First-principles data

formula & symmetry & system & functional & remark & result \\
\hline
hexagonal Ti$_{3}$Rh$_{2}$In$_{3}$ & No. 189 & - & DFT (r2SCAN) & - & root mean square Fermi speed 0.33 ×10⁶ m/s; states of both spins at Fermi level 0.39 per eV per atom; electron phonon coupling lambda 0.28; transport electron phonon coupling 0.30; phonon energy below which half of the transport coupling lies 19 meV; phonon energy below which half of the resistivity at 77 K lies 16 meV \\
trigonal GaSiO$_{3}$ & No. 162 & holes & r2SCAN + SOC & - & Seebeck coefficient at 300 K (doping 1e+18 per cm³) 476 μV/K; Seebeck coefficient at 300 K (doping 1e+19 per cm³) 282 μV/K; Seebeck coefficient at 300 K (doping 1e+20 per cm³) 113 μV/K; Seebeck coefficient at 300 K (doping 1e+21 per cm³) 51 μV/K \\
tetragonal AgCuHgSnTe$_{4}$ & No. 82 & - & r2SCAN + SOC & The undoped crystal's own electrons and holes change the coefficient by 10 μV/K or more up to 10²⁰ per cm³ at 300 K, up to 10²⁰ at 600 K and up to 10²⁰ at 900 K, and the second set's often at heavier doping and lower temperature too. Those values, of which some even have their sign reversed, hang on the overlap, and on giving electrons and holes the same relaxation time. r2SCAN can close a real gap. HSE06 gives these bands a gap of 0.11 eV & undoped conductivity over relaxation time (300 K) 7.2 ×10¹⁸ per Ω m s; undoped conductivity over relaxation time (600 K) 9.3 ×10¹⁸ per Ω m s; undoped conductivity over relaxation time (900 K) 12 ×10¹⁸ per Ω m s \\
orthorhombic KY(TeO$_{3}$)$_{2}$ & No. 62 & - & DFT (r2SCAN) & - & strongest infrared line 692 cm-1; strongest infrared line's intensity 1779 km/mol; total infrared intensity 5911 km/mol; highest polar longitudinal frequency 821 cm-1 \\
monoclinic silver indium tungstate (AgInW$_{2}$O$_{8}$) & No. 13 & at T = 300 K & DFT (r2SCAN) & - & median speed (heat carriers along the worst direction) 1.1 km/s; median lifetime (heat carriers along the worst direction) 4.8 ps \\
rhombohedral Sc$_{4}$RhIr$_{2}$ & No. 166 & - & DFT (r2SCAN) & - & highest phonon energy 38 meV \\
orthorhombic bismuthyl nitrate (BiO(NO$_{3}$)) & No. 39 & electrons & HSE06 + SOC & - & Seebeck coefficient at 300 K (doping 1e+18 per cm³) -636 μV/K; Seebeck coefficient at 300 K (doping 1e+19 per cm³) -437 μV/K; Seebeck coefficient at 300 K (doping 1e+20 per cm³) -240 μV/K; Seebeck coefficient at 300 K (doping 1e+21 per cm³) -50 μV/K \\
KReO4 & I41/a & - & DFT (r2SCAN) & - & powder d 0.00 pm/V; largest d with pump and harmonic polarised alike 0.00 pm/V \\
cubic AgFeCr$_{4}$Se$_{8}$ & No. 216 & - & DFT (r2SCAN) & without LO-TO splitting & top optical phonon 283 cm⁻¹ \\
LaMgAuP2 & P3m1 & electrons & HSE06 + SOC & - & Seebeck coefficient at 900 K (doping 1e+18 per cm³) -319 μV/K; Seebeck coefficient at 900 K (doping 1e+19 per cm³) -476 μV/K; Seebeck coefficient at 900 K (doping 1e+20 per cm³) -290 μV/K; Seebeck coefficient at 900 K (doping 1e+21 per cm³) -124 μV/K \\
tetragonal Sr$_{5}$Sn$_{3}$ & No. 140 & - & DFT (r2SCAN) & may be too low, without LO-TO splitting & highest phonon frequency 167 cm-1 \\
trigonal SrBi$_{2}$O$_{6}$ & No. 162 & - & DFT (r2SCAN) & - & thermal expansion at 300 K (a) 5.0 ppm/K; thermal expansion at 300 K (b) 5.0 ppm/K; thermal expansion at 300 K (c) 11.3 ppm/K \\
FeCO3 & C2/c & - & r2SCAN+U & - & mean on site force constant (Fe) 153 N/m; mean on site force constant (C) 881 N/m; mean on site force constant (O) 396 N/m \\
Sr3ZnCoO6 & C2/c & at 300 K & r2SCAN+U & - & lattice thermal conductivity within one 100 nm grain (a) 3.4 W/(m K); lattice thermal conductivity within one 100 nm grain (b) 2.5 W/(m K); lattice thermal conductivity within one 100 nm grain (c) 3.0 W/(m K) \\
rhombohedral GaAl$_{3}$O$_{6}$ & No. 148 & - & DFT (r2SCAN) & - & Frohlich mass (hole) 4.0 m_e; Frohlich mass (electron) 0.40 m_e \\
HfP2 & Pnma & - & r2SCAN + SOC & The undoped crystal's own electrons and holes change the coefficient by 10 μV/K or more up to 10²¹ per cm³ at 300 K, up to 10²¹ at 600 K and up to 10²¹ at 900 K, and the second set's often at heavier doping and lower temperature too. Those values, of which some even have their sign reversed, hang on the overlap, and on giving electrons and holes the same relaxation time. r2SCAN can close a real gap. HSE06 gives these bands no gap & undoped Seebeck coefficient with scattering by density of states (300 K) 9 μV/K; undoped Seebeck coefficient with scattering by density of states (600 K) 11 μV/K; undoped Seebeck coefficient with scattering by density of states (900 K) 17 μV/K \\
orthorhombic Sr$_{3}$GeO & No. 74 & - & r2SCAN + SOC & The undoped crystal's own electrons and holes change the coefficient by 10 μV/K or more up to 10¹⁸ per cm³ at 600 K and up to 10¹⁹ at 900 K, and the second set's often at heavier doping and lower temperature too. Those values hang on the gap, and on giving electrons and holes the same relaxation time. r2SCAN usually makes a gap too narrow. HSE06 gives these bands a gap of 0.56 eV & undoped carriers of each sign (300 K) 1.6e+15 per cm³; undoped carriers of each sign (600 K) 3.2e+17 per cm³; undoped carriers of each sign (900 K) 2.9e+18 per cm³ \\
rhombohedral SrCaTeSe & No. 160 & - & r2SCAN+rVV10 and r2SCAN & signs depend on the cell's orientation & piezoelectric strain coefficient (d15) 1.0 pC/N; piezoelectric strain coefficient (d22) -0.9 pC/N; piezoelectric strain coefficient (d31) 0.6 pC/N; piezoelectric strain coefficient (d33) -0.5 pC/N \\
CsZn2(BO3)Cl2 & R32 & holes & r2SCAN + SOC & - & Seebeck coefficient at 300 K (doping 1e+18 per cm³) 668 μV/K; Seebeck coefficient at 300 K (doping 1e+19 per cm³) 470 μV/K; Seebeck coefficient at 300 K (doping 1e+20 per cm³) 272 μV/K; Seebeck coefficient at 300 K (doping 1e+21 per cm³) 89 μV/K \\
cubic ZnBe$_{3}$Te$_{4}$ & No. 215 & - & DFT (r2SCAN) & - & largest longitudinal e 0.22 C/m²; largest longitudinal d 2.4 pC/N; largest shear d 4.2 pC/N; size of hydrostatic d 0.0 pC/N; largest longitudinal g 30.7 mV m/N; largest thickness coupling k2 0.5 % \\
vacancy-ordered double perovskite cesium platinum iodide & - & - & r2SCAN+rVV10 & - & vibrational free energy (50 K) 12 meV/atom; vibrational free energy (100 K) 1 meV/atom; vibrational free energy (200 K) -37 meV/atom; vibrational free energy (298 K) -86 meV/atom; vibrational free energy (600 K) -283 meV/atom; vibrational free energy (1000 K) -605 meV/atom \\
tetragonal Ag$_{2}$CuMnF$_{8}$ & No. 119 & - & r2SCAN+U & has imaginary modes; without LO-TO splitting & top optical phonon 589 cm⁻¹ \\
monoclinic La$_{2}$PdS$_{3}$ & No. 15 & - & r2SCAN+rVV10 & - & vibrational free energy (50 K) 30 meV/atom; vibrational free energy (100 K) 25 meV/atom; vibrational free energy (200 K) 4 meV/atom; vibrational free energy (298 K) -28 meV/atom; vibrational free energy (600 K) -170 meV/atom; vibrational free energy (1000 K) -416 meV/atom \\
CaNiP2O7 & P-1, no. 2 & absolute temperature 600 K & r2SCAN+U & - & lattice thermal conductivity within one 100 nm grain (a) 1.6 W/(m K); lattice thermal conductivity within one 100 nm grain (b) 2.1 W/(m K); lattice thermal conductivity within one 100 nm grain (c) 1.8 W/(m K) \\